First-principles data

Crystal	Symmetry	System	Functional	Remark	Result
Ag₂ZnSiO₄	I4̄, tetragonal	(1 1 0) face, terminated by half a layer of AgZn over O, from the bulk band edges	r2SCAN	-	EA 5.0 eV
In3Se4	R-3m	In and Se on each other's sites, charge: 0	r2SCAN+rVV10	-	close anti-site pair energy 2.75 eV
SiC	-	Ru migration by the interstitial mechanism, 3C, charge +2	HSE06	this method missed its lab check	three-dimensional diffusion barrier 3.53 eV
RhBi₃	Pnma, orthorhombic	(0 0 1) face, terminated by Bi over Bi and Bi	r2SCAN+rVV10	-	vertical relaxation of surface bismuth (negative towards the centre of the slab) -0.01 Å